Simulation summary

GaSb/In₀.₉₃₇₅Al₀.₀₆₂₅As heterojunction, strained to GaSb (001) by HSE06+SOC → electron barrier from the first layer into the second -0.804 eV, hole barrier from the first layer into the second 0.573 eV, theoretical first layer's gap 0.589 eV, theoretical second layer's gap 0.359 eV
In₀.₆₈₇₅Al₀.₃₁₂₅As/InAs heterojunction, strained to In₀.₆₈₇₅Al₀.₃₁₂₅As (001) by HSE06+SOC → electron barrier from the first layer into the second -0.422 eV, hole barrier from the first layer into the second -0.240 eV, theoretical first layer's gap 0.980 eV, theoretical second layer's gap 0.318 eV
GaN/In0.0625Ga0.9375N on In0.0625Ga0.9375N(10−10) by HSE06+SOC → electron barrier from the first layer into the second -0.150 eV, theoretical first layer's gap 3.10 eV, theoretical second layer's gap 2.94 eV
InP/Hg0.5Zn0.5Se on InP(110) by HSE06+SOC (remark: this method failed a lab check: barrier for electrons) → electron barrier from the first layer into the second -0.574 eV
GaP/GaAs heterojunction, strained to GaAs₀.₁₂₅P₀.₈₇₅ (001) by HSE06+SOC → electron barrier from the first layer into the second -0.00199 eV, hole barrier from the first layer into the second -0.680 eV, theoretical first layer's gap 2.15 eV, theoretical second layer's gap 1.47 eV
Zn0.375Cd0.625Se/Cd0.4375Mg0.5625S0.0625Se0.9375 on InP(001) by HSE06+SOC → electron barrier from the first layer into the second 0.435 eV, hole barrier from the first layer into the second 0.426 eV, theoretical first layer's gap 1.62 eV, theoretical second layer's gap 2.48 eV
Si₀.₀₃₁₂₅Ge₀.₉₆₈₇₅/ZnSe₀.₉₃₇₅Te₀.₀₆₂₅ heterojunction, strained to GaAs (110) by HSE06+SOC (remark: this method failed a lab check: barrier for electrons) → electron barrier from the first layer into the second 0.0698 eV
β-Al0.25In0.5Ga1.25O3/β-Al0.75In0.5Ga0.75O3 on β-Ga2O3(010) by a dielectric-dependent hybrid+SOC → electron barrier from the first layer into the second 0.284 eV, theoretical first layer's gap 4.58 eV, theoretical second layer's gap 4.96 eV
Si₀.₅Ge₀.₅/Si heterojunction, strained to Si₀.₅₃₁₂₅Ge₀.₄₆₈₇₅ (001) by HSE06+SOC → electron barrier from the first layer into the second -0.441 eV, hole barrier from the first layer into the second 0.281 eV, theoretical first layer's gap 0.974 eV, theoretical second layer's gap 0.814 eV; vs measured: the interface of Si with Si0.5Ge0.5: conduction band offset = 165 meV (Si0.5Ge0.5's edge is the higher, film, strained superlattice, on Si0.75Ge0.25 buffer, thermally activated vertical transport), valence band offset = 240 meV, or 0.24 eV (Si0.5Ge0.5's edge is the higher, film, strained, on Si0.75Ge0.25 buffer, error 60 meV, in situ x-ray photoemission)
GaSb/In₀.₁₈₇₅Ga₀.₈₁₂₅Sb heterojunction, strained to In₀.₁₈₇₅Al₀.₈₁₂₅Sb (001) by HSE06+SOC → electron barrier from the first layer into the second -0.0720 eV, hole barrier from the first layer into the second 0.0451 eV, theoretical first layer's gap 0.305 eV, theoretical second layer's gap 0.278 eV
β-Al₀.₅Ga₁.₅O₃/β-Al₀.₇₅In₀.₅Ga₀.₇₅O₃ heterojunction, strained to β-Ga₂O₃ (010) by a dielectric-dependent hybrid+SOC → electron barrier from the first layer into the second -0.506 eV, theoretical first layer's gap 5.44 eV, theoretical second layer's gap 4.96 eV
In₀.₅₆₂₅Al₀.₂₅Ga₀.₁₈₇₅As/In₀.₀₆₂₅Ga₀.₉₃₇₅As₀.₅₆₂₅Sb₀.₄₃₇₅ heterojunction, strained to InP (001) by HSE06+SOC → electron barrier from the first layer into the second 0.167 eV, hole barrier from the first layer into the second -0.500 eV, theoretical first layer's gap 0.981 eV, theoretical second layer's gap 0.648 eV